HoCo2NiB2 (Cmmm) by DFT (r2SCAN) -> formation energy per atom -0.5 eV per atom
La3CuO6 (lanthanum copper oxide) (P2/m) by r2SCAN+U+rVV10 -> formation energy per atom -3.0 eV per atom
2H-AgGaO2 (P63/mmc) by r2SCAN+rVV10 -> formation energy per atom -1.5 eV per atom
W3Si4O8S6 (P-1) by r2SCAN+rVV10 -> formation energy per atom -2.1 eV per atom
LiAgIn2S4 (lithium silver indium sulfide) (I-4) by r2SCAN+rVV10 -> formation energy per atom -0.8 eV per atom
Ti3TaO8 (titanium tantalum oxide) (P-4m2) by DFT (r2SCAN) -> formation energy per atom -3.2 eV per atom
Ba-Pb compound Ba2Pb (Fm-3m) by DFT (r2SCAN) -> formation energy per atom -0.7 eV per atom; vs experimental value: Ba2Pb (Pnma): formation enthalpy = -201 kJ/mol
Co3BeSi4 (cobalt beryllium silicide) (P4/mmm) by DFT-PBEsol -> formation energy per atom -0.5 eV per atom
BeSiSe3 (Cm) by DFT (r2SCAN) -> formation energy per atom -0.6 eV per atom
Ag2GaAlTe4 (silver gallium aluminum telluride) (I-4) by DFT (r2SCAN) -> formation energy per atom -0.4 eV per atom
MgSb2Te4 (R-3m) by vdW-DF-cx -> formation energy per atom -0.3 eV per atom
BaGeAs2O6 (R-3) by hybrid DFT (HSE06) -> formation energy per atom -1.6 eV per atom